| Compound | Case | Functional | Remark | Energy above the polar orthorhombic phase (Pca2_1) [meV per formula unit] |
|---|---|---|---|---|
| Bi:HfO2 in the non-polar Pbcn phase, with Bi on 12.5% of cation sites and compensating V_O on 3.12% of O sites | fully relaxed, single Hf28Bi4O62 SQS | HSE06 on r²SCAN+rVV10 geometries | not checked against measurements | -17.0 |
| monoclinic (P21/c) Hf0.5Zr0.5O2 with Ce on 6.25% of the cation sites | stress-free, one quasi-random Hf15Zr15Ce2O64 cell | r²SCAN+rVV10 | not checked against measurements | -23.9 |
| Ce-doped m-ZrO2 (P21/c), 3.12 cat% Ce | fully relaxed, single Zr31CeO64 SQS | HSE06 on r²SCAN+rVV10 geometries | not checked against measurements | -55.7 |
| Ce-doped m-Hf0.5Zr0.5O2 (P21/c), 9.38 cat% Ce | fully relaxed, single Zr15Hf14Ce3O64 SQS | r2SCAN meta-GGA | not checked against measurements | -34.0 |
| tetragonal (P42/nmc) HfO2:Gd with Gd at a cation-site fraction of 6.25% and compensating V_O at an O-site fraction of 1.56% | fully relaxed, single Hf30Gd2O63 SQS | r²SCAN+rVV10 | this method missed its lab check | 40.4 |
| P21/c monoclinic phase of Hf0.5Zr0.5O2 with N dopants at 3.12% of anion sites and charge-neutralizing O vacancies at 1.56% of sites | fully relaxed, single Hf16Zr16O61N2 SQS | r²SCAN+rVV10 | not checked against measurements | -48.9 |
| (Al, Ti)-codoped Pbcn HfO2 with 12.5% Al and 6.25% Ti on the cation sublattice and 3.12% compensating vacancies on the O sublattice | fully relaxed, single Hf26Al4Ti2O62 SQS | DFT (PBEsol) | not checked against measurements; the polar phase is strongly distorted | 12.5 |
| vacancy-compensated Be-doped ZrO2 (monoclinic, P21/c) with 6.25% Be on cation sites and 3.12% vacancies on O sites | fully relaxed, single Zr30Be2O62 SQS | DFT-LDA | not checked against measurements | -46.5 |
| monoclinic HfO2 (P21/c) with 6.25% of its metal sites occupied by Sn and 1.56% of its O sites empty, the vacancies being uncompensated | fully relaxed, single Hf30Sn2O63 SQS | HSE06 on r²SCAN+rVV10 geometries | not checked against measurements | -55.4 |
| antipolar orthorhombic (Pbca) HfO2 with Mo on 6.25% of the cation sites and charge-compensating vacancies on 3.12% of the cation sites | fully relaxed, single Hf29Mo2O64 SQS | DFT-LDA | not checked against measurements | -13.0 |
| monoclinic ZrO2 (P21/c) with uncompensated O vacancies on 3.12% of O sites | unstrained Zr32O62 supercell | DFT (PBEsol) | not checked against measurements | -43.2 |
| Ti-doped m-HfO2 (P21/c), 25 cat% Ti | fully relaxed, single Hf24Ti8O64 SQS | r²SCAN+rVV10 | not checked against measurements | -65.0 |
| ZrO2 with the monoclinic P21/c structure and dual cation substitution by Sc (6.25%) and Ta (6.25%) | fully relaxed, single Zr28Sc2Ta2O64 SQS | r²SCAN+rVV10 | not checked against measurements | -35.4 |
| (Y, Ta)-codoped t-ZrO2 (P42/nmc) with dopants on 6.25% and 6.25% of cation sites, respectively | fully relaxed, single Zr28Y2Ta2O64 SQS | HSE06 on r²SCAN+rVV10 geometries | the same calculation in r2SCAN+rVV10 missed its lab check | 21.6 |
| HfO2 with the monoclinic P21/c structure and dual cation substitution by La (6.25%) and W (3.12%) | fully relaxed, single Hf29La2WO64 SQS | r2SCAN meta-GGA | not checked against measurements | -38.8 |
| tetragonal (P42/nmc) Hf0.5Zr0.5O2:Pb with Pb at a cation-site fraction of 9.38% and compensating V_O at an O-site fraction of 4.69% | fully relaxed, single Zr15Hf14Pb3O61 SQS | r²SCAN+rVV10 | this method missed its lab check; the tetragonal cell is distorted, and is tetragonal only on average | -15.2 |
| non-polar orthorhombic (Pbcn) HfO2 with Y on 6.25% of the cation sites and compensating vacancies on 1.56% of the O sites, with the dopants filling adjacent cation planes in turn, normal to the polar phase's b axis | unstrained Hf30Y2O63 supercell | r²SCAN+rVV10 | not checked against measurements | 89.9 |
| tetragonal (P42/nmc) Hf0.5Zr0.5O2:Ca with Ca at a cation-site fraction of 6.25% and compensating V_O at an O-site fraction of 3.12% | fully relaxed, single Hf15Zr15Ca2O62 SQS | HSE06 on r²SCAN+rVV10 geometries | the same calculation in r2SCAN+rVV10 missed its lab check; the tetragonal cell is distorted, and is tetragonal only on average | -18.0 |
| HfO2 + 6.25 at.% Nd (cation basis), orthorhombic Pbca, antipolar, with 1.56% of O sites empty to balance the dopant charge | fully relaxed, single Hf30Nd2O63 SQS | HSE06 on r²SCAN+rVV10 geometries | not checked against measurements | -9.2 |
| (Lu, Nb)-codoped t-ZrO2 (P42/nmc) with dopants on 3.12% and 3.12% of cation sites, respectively | fully relaxed, single Zr30LuNbO64 SQS | HSE06 on r²SCAN+rVV10 geometries | the same calculation in r2SCAN+rVV10 missed its lab check | 26.5 |
| antipolar orthorhombic (Pbca) HfO2 with Zr on 75% of the cation sites, with the dopants filling adjacent cation planes in turn, normal to the polar phase's c axis | stress-free, Zr24Hf8O64 cell | r2SCAN meta-GGA | not checked against measurements | -11.5 |
| antipolar orthorhombic (Pbca) HfO2 with Y on 6.25% of the cation sites, Ti on 3.12% of the cation sites and compensating vacancies on 1.56% of the O sites | stress-free, one quasi-random Hf29Y2TiO63 cell | r²SCAN+rVV10 | not checked against measurements | -18.8 |
| Y,Si-codoped t-HfO2 (P42/nmc) with 6.25% Y and 3.12% Si on the cation sublattice and 1.56% of O sites vacant for charge compensation | fully relaxed, single Hf29Y2SiO63 SQS | r2SCAN meta-GGA | the same calculation in r2SCAN+rVV10 missed its lab check; the tetragonal cell has distorted in this method | 6.0 |
| vacancy-compensated antipolar Pbca-ZrO2 (6.25 cation% Gd, 3.12 cation% Si, 1.56% of O sites vacant) | fully relaxed, single Zr29Gd2SiO63 SQS | r²SCAN+rVV10 | not checked against measurements | -2.4 |
| tetragonal (P42/nmc) ZrO2 doped with Al on 6.25% of the cation sites, with compensating vacancies on 1.56% and uncompensated vacancies on 1.56% of the O sites | fully relaxed, single Zr30Al2O62 SQS | HSE06 on r²SCAN+rVV10 geometries | the same calculation in r2SCAN+rVV10 missed its lab check | 13.0 |
| W-doped monoclinic HfO2 (P21/c) with 6.25% of cation sites doped and charge-compensating cation vacancies on 3.12% of cation sites | fully relaxed, single Hf29W2O64 SQS | r2SCAN meta-GGA | not checked against measurements | -61.6 |
| (Al, Nb)-codoped t-HfO2 (P42/nmc) with dopants on 6.25% and 6.25% of cation sites, respectively | fully relaxed, single Hf28Al2Nb2O64 SQS | r2SCAN meta-GGA | the same calculation in r2SCAN+rVV10 missed its lab check; the tetragonal cell is distorted, and is tetragonal only on average | 18.9 |
| monoclinic (P21/c) HfO2 with Ta on 6.25% of the cation sites and N on 3.12% of the anion sites | stress-free, one quasi-random Hf30Ta2O62N2 cell | DFT (PBEsol) | not checked against measurements | -69.3 |
| vacancy-compensated antipolar Pbca-HfO2 (6.25 cation% Gd, 6.25 cation% Sc, 3.12% of O sites vacant) | fully relaxed, single Hf28Gd2Sc2O62 SQS | r²SCAN+rVV10 | not checked against measurements | -9.9 |
| tetragonal (P42/nmc) HfO2 doped with Ca on 3.12% of the cation sites, with compensating vacancies on 1.56% and uncompensated vacancies on 1.56% of the O sites | fully relaxed, single Hf31CaO62 SQS | DFT (PBEsol) | the same calculation in r2SCAN+rVV10 missed its lab check; the tetragonal cell is distorted, and is tetragonal only on average | 46.4 |
| tetragonal (P42/nmc) HfO2 with Ta on 3.12% of the cation sites and N on 1.56% of the anion sites | stress-free, one quasi-random Hf31TaO63N cell | HSE06 on r²SCAN+rVV10 geometries | the same calculation in r2SCAN+rVV10 missed its lab check; the tetragonal cell is distorted, and is tetragonal only on average | 69.9 |
| Te-doped m-ZrO2 (P21/c), 3.12 cat% Te | fully relaxed, single Zr31TeO64 SQS | r2SCAN meta-GGA | not checked against measurements | -52.0 |